DFT results

Task: estimate the r²SCAN+rVV10 result for the reaction Si-H* + AlMe2(OiPr) → Si-Me* + AlHMe(OiPr) (ligand's swap with surface hydrogen) on Si(100)-2×1 slab with the dangling bond of every dimer atom saturated by one H (computational cell spanning 1.18 nm^2).
Answer: Δμz per cell at the TS relative to the surface before reaction (z along the outward normal) -0.05 e Å, Hirshfeld charge on the reacting Si atom in the transition state 0.13 e, Hirshfeld charge on the reacting H atom in the transition state -0.09 e, Hirshfeld charge on the reacting Al atom in the transition state 0.46 e, Hirshfeld charge on the reacting C atom in the transition state -0.21 e and outward dipole moment change Δμ per cell after the reaction step, relative to the surface before it, excluding any gas-phase product 0.11 e Å

Q: What does r²SCAN+rVV10 give for the etch step (*Ge)2(*GeCl)SiCl + HCl(g) → (*Ge)2SiCl2 + *GeHCl (HCl breaking the Si-Ge dimer bond) on dimerized Si0.5Ge0.5(100)-(2×1) with all dimer atoms singly capped by chlorine (at the silicon atom that originally has one 2.04 Å Si-Cl bond and 2.38, 2.39 and 2.46 Å Si-Ge bonds, losing the 2.46 Å bond, 1.22 nm² per cell) (remark: one random arrangement of the alloy)?
A: The transition-state shift in the cell's outward dipole moment, referenced to the surface before the step is 0.15 e Å, the Hirshfeld charge on the reacting Ge atom at the transition state is 0.04 e, the Hirshfeld charge on the reacting Si atom at the transition state is 0.16 e, the Hirshfeld charge on the reacting Cl atom at the transition state is 0.09 e, the Hirshfeld charge on the reacting H atom at the transition state is 0.03 e and the Δμz per cell (surface with adsorbed products − initial surface, z pointing out of the surface) is 0.00 e Å.

Q: What does r²SCAN+rVV10 give for the etch step (*O)SiF3 + CH3F(g) → *OCH3 + SiF4(g) (CH3F breaking the last Si-O back bond; once the site has reacted with 2 HF) on α-cristobalite SiO2(101) surface with 4.9 single silanols/nm² (lateral cell size: 1.63 nm²)?
A: The outward surface dipole change per cell from before to after the step, with any gas-phase product removed is 0.40 e Å.

Q: What does r²SCAN+rVV10 give for the etch step (*Ge)3GeCl + HF(g) → (*Ge)2GeClF + *GeH (HF breaking the Ge-Ge back bond) on (111)-oriented germanium in which every top surface atom carries one Cl atom (lateral cell size: 1.25 nm²)?
A: The transition-state shift in the cell's outward dipole moment, referenced to the surface before the step is -0.01 e Å, the Hirshfeld charge on the reacting F atom at the transition state is -0.11 e, the Hirshfeld charge on the reacting H atom at the transition state is 0.03 e and the Δμz per cell (surface with adsorbed products − initial surface, z pointing out of the surface) is -0.02 e Å.